Formula, Symmetry, Case, Theory, Remark, Result
amorphous In-Zn oxide (In:Zn = 2:1), -, "Zn atom (bonded to 4 O at 1.97 to 2.07 Å), defect-free, quenched sample 2", DFT-r2SCAN, such values missed their lab check; a learned potential made the glass, ⁶⁷Zn quadrupole coupling C_Q (eQV_zz/h) -17.6 MHz; EFG tensor asymmetry 0.12
a-InZnO (In:Zn = 1:5), -, "Zn atom (bonded to 4 O; 3.90 Å from the defect) at interstitial H (charge -1; as H on metal; nearest metals Zn at 1.7 Å, Zn at 1.7 Å, In at 2.7 Å, In at 3.0 Å and Zn at 3.0 Å)", HSE06 on r²SCAN geometries, "such values missed their lab check; a learned potential made the glass; usually not the lowest form at this charge; the sign means little, as η is near 1", ⁶⁷Zn quadrupole coupling C_Q (eQV_zz/h) 13.6 MHz
gas-phase ion-pair formation e⁻ + IrMeF → IrF⁻ + CH3⁺ + e⁻, -, -, r²SCAN-D4//ωB97X-D3(BJ), not checked against measurements; a ground state's spin is unsure, "Eth (thermochemical, 0 K) 11.15 eV"
amorphous organosilicate dielectric (SiCOH) averaging 0.67 methyl groups per silicon atom (simulated as Si27C18O45H54), -, "reaction Si-CH3 + H2S → Si-SH + CH4 of one molecule with one Si-CH3 bond, at one 1.84 Å bond picked as typical, with the attacked Si bonded to 3 O and 1 C, and the leaving C to 3 H and 1 Si at angles of 111°, 111° and 111° to the bond, in the product", r²SCAN+rVV10, the glass is a bond-switching model, d(Si–S) between the attacked atom and the S from the molecule 2.12 Å
clean h-La2O3(0001) surface, -, "O atom (in C2H3O2; bonded to C, and to 2 La of the surface; one of 2 alike) of reacted acetic acid (split into C2H3O2 (on La) and H (on O)), coverage 0.83 per nm²", r²SCAN ΔSCF on r²SCAN+rVV10 geometries, "its lab check passed, but had no case like this; the substrate's O line converged slowly; other products may be lower", initial-state term of ΔEB(O 1s) relative to the substrate line 1.75 eV
amorphous In-Ga-Zn oxide (In:Ga:Zn = 3:1:2), -, "O atom (bonded to 2 In and 1 Ga; 3.18 Å from the defect) at an O vacancy (charge +2; the missing O was bonded to 2 In and 1 Ga; nearest metals In at 2.3 Å, In at 2.4 Å, Ga at 2.6 Å, Zn at 3.4 Å and Ga at 3.5 Å)", DFT-r2SCAN, "not checked against measurements; a learned potential made the glass; without the cell's charged background, about 0.2 eV higher per unit of positive charge; with the core hole its sign may differ", "O 1s binding energy shift in the initial-state approximation, relative to the O mean in the pristine film -0.45 eV; ΔEB(O 1s, initial state) with respect to the same site in the defect-free cell -0.01 eV"
CH2CHCH2(ads) → CH2CHCH(ads) + H(ads) on Si-terminated PtSi(011) (axes b < a < c), -, -, harmonic transition-state theory on RPBE//rev-vdW-DF2, -, log10 of the forward rate constant in s⁻¹ at 200 °C 3.6; log10 of the forward rate constant in s⁻¹ at 300 °C 5.3; log10 of the forward rate constant in s⁻¹ at 400 °C 6.5; base-10 logarithm of the per-site reverse rate constant in s⁻¹ at 300 °C and unit coverages -0.6
Mn at the coherent Rh(111)/Ru(0001) interface, -, "most stable site, one solute atom per 0.75 nm², matched at 1:1 surface cells, rotated by 0°, Ru strained by -0.6% and -0.6%", DFT-r2SCAN, "an idealized interface, with no sites tried inside the Ru", shortest Mn-Rh distance from the solute 2.68 Å; Bader charge of solute Mn 0.89 e; local magnetic moment of the Mn solute from Hirshfeld analysis 3.66 μ_B; atomic volume of the Mn solute (Voronoi) 13.8 Å³
SiF2* on Ir(111), -, -, detailed balance with unit sticking on rev-vdW-DF2, this method missed its lab check on binding energies, common logarithm of the desorption rate coefficient k_des in s⁻¹ at 200 °C -15.7; common logarithm of the desorption rate coefficient k_des in s⁻¹ at 300 °C -10.1; common logarithm of the desorption rate coefficient k_des in s⁻¹ at 400 °C -6.1
gas-phase oxygen transfer Ru(C2H5)Cp(CO) + N2O → RuO(C2H5)Cp(CO) + N2, -, -, transition-state theory with Eckart tunneling on ωB97M-V//ωB97X-D3(BJ), "this method missed its lab check on rates; needs a change of spin, so may be far slower", decadic logarithm of the infinite-pressure rate coefficient in cm³ s⁻¹ molecule⁻¹ for the singlet route at 100 °C -31.3; decadic logarithm of the infinite-pressure rate coefficient in cm³ s⁻¹ molecule⁻¹ for the singlet route at 200 °C -27.5; decadic logarithm of the infinite-pressure rate coefficient in cm³ s⁻¹ molecule⁻¹ for the singlet route at 300 °C -25.0; decadic logarithm of the infinite-pressure rate coefficient in cm³ s⁻¹ molecule⁻¹ for the singlet route at 400 °C -23.2
the gas-phase reaction Hf(CH2tBu)(NMe2)3 → Hf(NMe2)3 + CH2tBu, -, -, a collision-limit estimate on PBE0-D3(BJ), not checked against measurements, log₁₀ of the upper-bound high-pressure-limit rate coefficient in s⁻¹ at 200 °C -13.4; log₁₀ of the upper-bound high-pressure-limit rate coefficient in s⁻¹ at 300 °C -7.4; log₁₀ of the upper-bound high-pressure-limit rate coefficient in s⁻¹ at 400 °C -3.3
SiO adsorbed on Si-terminated IrSi(011) (axes b < a < c), -, -, detailed balance with unit sticking on rev-vdW-DF2, this method missed its lab check on binding energies, common logarithm of the desorption rate coefficient k_des in s⁻¹ at 200 °C -16.8; common logarithm of the desorption rate coefficient k_des in s⁻¹ at 300 °C -10.9; common logarithm of the desorption rate coefficient k_des in s⁻¹ at 400 °C -6.8
the gas-phase ion-pair formation e⁻ + ReO3Cl → ReO2Cl⁺ + O⁻ + e⁻, -, -, B2GP-PLYP-D3(BJ)//ωB97X-D3(BJ), not checked against measurements, "Eth (thermochemical, 0 K) 14.50 eV"
elemental rhodium, "Fm-3m, #225", "substitutional Nb (Rh site) at the 1/2⟨110⟩ dislocation of 60° character, Burgers vector 1/2⟨110⟩, line along ⟨110⟩, glide plane (111), one defect per 8.0 Å of line", DFT-PBEsol, -, "shortest interatomic distance to Nb in the bulk crystal 2.65 Å; Lowdin charge of Nb, bulk 0.25 e"
gas-phase reaction GaMe2(OiPr) + HF → GaMeF(OiPr) + CH4, -, -, ωB97M-V//PBE0-D3(BJ), -, enthalpy change of the reaction at 298 K -106.0 kJ mol⁻¹; G(products) − G(reactants) at 298 K and 1 bar -101 kJ mol⁻¹; G(products) − G(reactants) at 500 K and 1 bar -98 kJ mol⁻¹; G(products) − G(reactants) at 700 K and 1 bar -94 kJ mol⁻¹
gaseous WF4Cl⁺, -, "singlet, cation of: chlorotetrafluorotungsten", ωB97X-D3(BJ), -, vibrational zero-point energy 0.322 eV; min. harmonic vib. freq. 42 1/cm; maximum harmonic vibrational wavenumber 817 1/cm